| formula | space group | experimental value | functional | calculated electronic band gap [eV] |
|---|---|---|---|---|
| copper iron tin selenide | I4̄2m | Cu2FeSnSe4 (stannite, I-42m): band gap = 1.1 eV (sputtered and selenized film) | HSE06 | 1.03 |
| Sc₃Zn₂Al | Cmmm | - | PBEsol | 0.00 |